double perovskite Sr2CrTaO6 (collinear AFM, moments changing sign from one (111) plane to the next) was studied in r2SCAN0, where its maximum spin magnetic moment on a single atom equals 2.840 μ_B.